{"formula": "bixbyite In2O3", "case": "pair made of a fluorine interstitial defect and a gallium substitutional on indium (F_{i}–Ga_{In}), charge 0, spin 1/2, on the In site with 6 O at a mean 2.18 Å, about C1 symmetry, nucleus: In with 6 O at 2.12 to 2.32 Å, 2.32 Å from the atom with the most spin", "xc": "HSE06", "remark": "the isotropic part lacks core polarization", "isotropic part of the ¹¹⁵In hyperfine interaction [MHz]": -50.3, "axial component of the ¹¹⁵In hyperfine tensor, (A∥ − a_iso)/2 [MHz]": -1.97}